Computed values

With DD-PBE0 on HSE06 geometries, we obtain for Ga on Al's site next to Mg on Al's site in wurtzite AlN (P63mc) (charge 0, spin 1/2, about Cs symmetry) a net spin on all the Al atoms of -0.01 electrons, a net spin on all the Ga atoms of -0.01 electrons, a net spin on all the Mg atoms of 0.02 electrons and a net spin on all the N atoms of 0.99 electrons.